DFT results

Calculations on O_i in a-InGaZnO4 (quench rate 3 K/ps) (at a site where it rests at charge 0 as a peroxide ion, with O bonded to Zn at 2.08 Å, Ga at 2.20 Å, Zn at 2.21 Å, and O bonded to Ga at 1.93 Å, In at 2.20 Å) with r²SCAN (remark: a learned potential made the glass; not checked against measurements, and a related check on crystals missed; a single hole may be bound too weakly; one site in one model) yield a (-/0) defect level below the bottom of the conduction band of 0.74 eV, a (2-/-) defect level below the bottom of the conduction band of 0.44 eV, an acceptor ionization energy (-/0) of 0.61 eV and a (2-/-) defect level above the top of the valence band of 0.91 eV.